Calculated properties

When Sc5Tl3 (P63/mcm) is calculated with PBEsol, from the Fermi surface, the mean plasma frequency is 1.58 eV.
When Au2 Ba1 Si2 (I4/mmm, no. 139) is calculated with isotropic Eliashberg theory in r2SCAN, the superconducting temperature by isotropic Eliashberg theory is 1.9 K.
We ran HSE06+D3 on Bi3 I9 La2 Te3 (Cm, no. 8) and found that its volume is 38.9 Å³ per atom.
When Li2HfCl6 (R-3) is calculated with r2SCAN+D4, the volume is 22.7 Å³ per atom.